Calculated properties

LAK on r2SCAN geometries predicts that a Ga atom (bonded to 4 O; 3.99 Å from the defect) at interstitial H (charge -1; as a hydroxyl; nearest metals Zn at 2.4 Å, Ga at 2.5 Å, Ga at 2.5 Å, In at 2.7 Å and Zn at 3.2 Å) in amorphous InGaZnO4 (remark: such values missed their lab check; a learned potential made the glass; metals trap two of the electrons, and in HSE06 such forms are almost never as stable as charge +1; includes a lasting rearrangement of the glass) has a ⁷¹Ga C_Q of 13.2 MHz.